First-principles data

According to DFT-r2SCAN, an In atom (bonded to 6 O; 2.54 Å from the defect) at interstitial H (charge +1; as a hydroxyl; nearest metals In at 2.5 Å, In at 2.6 Å, In at 2.8 Å, Ga at 2.9 Å and In at 3.0 Å) in a-In-Ga-O (cation ratio In:Ga = 2:1) (remark: not checked against measurements; a learned potential made the glass; includes a lasting rearrangement of the glass; without the cell's charged background, about 0.2 eV higher per unit of positive charge; with the core hole its sign may differ) has an initial-state In 1s core-level shift (CLS) from the mean In binding energy in the defect-free film of -0.34 eV and an initial-state In 1s core-level binding energy shift relative to the same atom in the defect-free structure of 0.06 eV. According to DFT-r2SCAN, an In atom (neighbours O at 2.07, 2.09, 2.10, 2.18, 2.20 and 2.55 Å; nearest metal In at 3.01 Å; 2.95 Å from the defect) at interstitial H (charge +1; as a hydroxyl; nearest metals In at 2.4 Å, Zn at 2.6 Å, In at 2.6 Å, In at 2.9 Å and Ga at 3.0 Å) in amorphous In-Ga-Zn oxide (In:Ga:Zn = 3:1:1) (remark: not checked against measurements; a learned potential made the glass; without the cell's charged background, about 0.2 eV higher per unit of positive charge; with the core hole its sign may differ) has an initial-state In 1s core-level shift (CLS) from the mean In binding energy in the defect-free film of -0.15 eV and an initial-state In 1s core-level binding energy shift relative to the same atom in the defect-free structure of 0.29 eV.